Simulation summary

intermetallic ThMgIr4 (space group F-43m) by r2SCAN meta-GGA => average partial charge on thorium by Bader partitioning 1.83 e, average partial charge on magnesium by Bader partitioning 1.63 e, average partial charge on iridium by Bader partitioning -0.86 e
nickel tin germanide Ni5SnGe (space group P4/mmm) by r2SCAN meta-GGA => average partial charge on nickel by Bader partitioning -0.12 e, average partial charge on tin by Bader partitioning 0.55 e, average partial charge on germanium by Bader partitioning 0.07 e
strontium palladium bismuth antimonide Sr2Pd3BiSb4 (space group P-4m2) by r2SCAN+rVV10 => average partial charge on strontium by Bader partitioning 1.43 e, average partial charge on palladium by Bader partitioning -0.65 e, average partial charge on bismuth by Bader partitioning 0.31 e, average partial charge on antimony by Bader partitioning -0.31 e
TlTiWO5F (space group Ima2) by r2SCAN meta-GGA => average partial charge on thallium by Bader partitioning 0.86 e, average partial charge on titanium by Bader partitioning 2.39 e, average partial charge on tungsten by Bader partitioning 3.16 e, average partial charge on oxygen by Bader partitioning -1.13 e, average partial charge on fluorine by Bader partitioning -0.75 e
calcium iron cobalt silicide CaFeCoSi2 (space group I-4m2) by r2SCAN meta-GGA => average partial charge on calcium by Bader partitioning 1.38 e, average partial charge on iron by Bader partitioning -0.27 e, average partial charge on cobalt by Bader partitioning -0.57 e, average partial charge on silicon by Bader partitioning -0.27 e
samarium telluride Sm2Te5 (space group Cmcm) by r2SCAN+rVV10 => average partial charge on samarium by Bader partitioning 1.71 e, average partial charge on tellurium by Bader partitioning -0.68 e
La2ICl5 (space group Pm) by r2SCAN+rVV10 => average partial charge on lanthanum by Bader partitioning 2.09 e, average partial charge on iodine by Bader partitioning -0.57 e, average partial charge on chlorine by Bader partitioning -0.72 e
tetragonal Ba2YCu3O6 by r2SCAN meta-GGA => average partial charge on barium by Bader partitioning 1.53 e, average partial charge on yttrium by Bader partitioning 2.23 e, average partial charge on copper by Bader partitioning 0.85 e, average partial charge on oxygen by Bader partitioning -1.31 e